{"formula": "tetragonal ScZrN2", "sg": "No. 123", "case": "Sb substituting for Sc, 1 in 8", "xc": "DFT (PBEsol)", "density of electronic states g(E) within roughly 0.4 eV on either side of the Fermi level [states/eV per atom]": 0.225}